{"compound": "otherwise H-covered GaN(0001)", "system": "reaction NH3(g) + CH3* → NH2* + CH4(g) (exchange with a surface group; the molecule's H atom bonds to the surface group's C atom, and the rest of the molecule stays on the surface) at a surface Sc atom next to Ga, H on three top atoms in four, a neighbouring Ga bears H, 1.05 nm² cell", "method": "r²SCAN+rVV10", "QTAIM (Bader) charge of the reacting Sc atom at the transition state [e]": 1.93, "QTAIM (Bader) charge of the reacting C atom at the transition state [e]": -0.51, "QTAIM (Bader) charge of the reacting N atom at the transition state [e]": -1.25, "QTAIM (Bader) charge of the reacting H atom at the transition state [e]": 0.40}